Calculated properties

[DFT-PBEsol] Co7Sn [Fm-3m], on the lattice of Pd7Sn: total magnetic moment per atom = 1.47 μ_B/atom
[DFT-HSE06] fcc Fe, -1.5% strain applied along the [110] axis: total magnetic moment per atom = 2.95 μ_B/atom [experimental value: Fe (fcc, Fm-3m): saturation moment per atom = 2.5 μB (film, metastable fcc, epitaxial, high-spin, lattice constant 3.65 A)]
[r2SCAN-L] TaVO4 [Pmc21, orthorhombic]: total magnetic moment per atom = 0.33 μ_B/atom
[DFT-r2SCAN] Fe2Pd12ZnHg [I4/mmm, tetragonal], FM: total magnetic moment per atom = 0.60 μ_B/atom
[PBEsol+SOC] V4Mo3Fe [P4/mmm, tetragonal]: total magnetic moment per atom = 0.07 μ_B/atom
[WC] Ba2RuFeS6 [Fm-3m, cubic]: total magnetic moment per atom = 0.52 μ_B/atom
[DFT-HSE06] TaMnAl2 [P4/mmm, tetragonal] (remark: doubtful: it relaxed to a cell whose proportions differ from the given one's by over 8%): total magnetic moment per atom = 0.87 μ_B/atom
[OFR2] CoFe3PdNi3 [Imm2, orthorhombic]: total magnetic moment per atom = 1.53 μ_B/atom
[DFT-PBEsol] Fe2PtNi5 [Cmmm, orthorhombic]: total magnetic moment per atom = 1.17 μ_B/atom
[vdW-DF] V2Zr2Se7Te [Pm, monoclinic]: total magnetic moment per atom = 0.19 μ_B/atom
[OFR2] Ni2Pd8Ga [C2/m, monoclinic], FM: total magnetic moment per atom = 0.27 μ_B/atom
[TM] Cr4WC4N [R-3m, rhombohedral]: total magnetic moment per atom = 0.80 μ_B/atom
[DFT-PBEsol] MnGa4 [Im-3m, cubic] (remark: not the ground state): total magnetic moment per atom = 0.11 μ_B/atom
[mBEEF] FePtF6 [P-31c, trigonal], spins antiparallel between neighbouring (0001) planes: total magnetic moment per atom = 0.00 μ_B/atom
[DFT-r2SCAN] PuGe [Pnma, orthorhombic], (100) biaxial strain, ε = +1.5%: total magnetic moment per atom = 2.94 μ_B/atom
[r2SCAN+rVV10] Ta3CoAu2Zn6 [Cmmm, orthorhombic] (remark: not the ground state): total magnetic moment per atom = 0.13 μ_B/atom
[DFT-HSE06] MnGe2SeTe2 [I4/mmm, tetragonal] (remark: not the ground state): total magnetic moment per atom = 0.83 μ_B/atom
[optPBE-vdW] Mo4Ir3Ni3 [P3m1, trigonal]: total magnetic moment per atom = 0.05 μ_B/atom
[DFT-r2SCAN] MnAg6Pt2 [Immm], spins alternating (110) planes: total magnetic moment per atom = 0.00 μ_B/atom
[DFT-HSE06] Sr3TiFe2O9 [P4/mmm], -1.6% uniaxial strain along [110]: total magnetic moment per atom = 0.53 μ_B/atom
[AM05+SOC] Fe2PtCo2NiGa2 [P-4m2, tetragonal]: total magnetic moment per atom = 0.99 μ_B/atom
[DFT-PBEsol] Mn3CuAl4 [Pmmm, orthorhombic]: total magnetic moment per atom = 0.64 μ_B/atom
[PBEsol+SOC] Co7Al [Fm-3m, cubic]: total magnetic moment per atom = 1.26 μ_B/atom
[DFT-r2SCAN] LaMnAl6 [P4/mmm, tetragonal], FM: total magnetic moment per atom = 0.37 μ_B/atom